## Hf<sub>3</sub>TiVN<sub>5</sub> (space group R3m, rhombohedral), neutral vacancy on the vanadium sublattice (v<sub>V</sub>), 40-atom supercell
r2SCAN results
mean radial shift ⟨Δr⟩ of the defect's first neighbours (negative if inward): 0.061 Å
maximum host-atom displacement Δr<sub>max</sub>: 0.101 Å

## Y2Sc5InN8 (space group P4/mmm), neutral Y vacancy (site 2 of 2), 32-atom cell
r2SCAN results
mean radial shift ⟨Δr⟩ of the defect's first neighbours (negative if inward): 0.069 Å
maximum host-atom displacement Δr<sub>max</sub>: 0.107 Å

## SnGe<sub>2</sub>Si<sub>5</sub> (space group Pmm2, orthorhombic), neutral vacancy on the Ge sublattice (V<sub>Ge</sub>) (site 2 of 2), 32-atom supercell
r2SCAN results
mean radial shift ⟨Δr⟩ of the defect's first neighbours (negative if inward): -0.644 Å
maximum host-atom displacement Δr<sub>max</sub>: 2.341 Å

## NbPd<sub>14</sub>Al (space group P4/mmm, tetragonal), neutral vacancy on the Pd sublattice (V<sub>Pd</sub>) (site 4 of 5), 32-atom supercell
r2SCAN results
mean radial shift ⟨Δr⟩ of the defect's first neighbours (negative if inward): -0.059 Å
maximum host-atom displacement Δr<sub>max</sub>: 0.095 Å